Computed values

monoclinic hafnia (P21/c), S_O–Li_i by HSE06 (remark: a level of S_O–Li_i may be missing) -> binding energy of the complex for E_F at midgap (positive if bound) 0.09 eV
IGZO (P2/m), Ga_Zn–V_In, an ordered alloy by HSE06 (remark: Ga_Zn–v_In(+2) can rearrange into a lower defect; the host may rearrange around Ga_Zn–v_In(+2); a lower state of Ga_Zn–v_In(+2) may be missing; Ga_Zn–v_In can rearrange into a lower defect; the host may rearrange around v_In(0)) -> binding energy of the complex for E_F at the VBM (positive if bound) 0.57 eV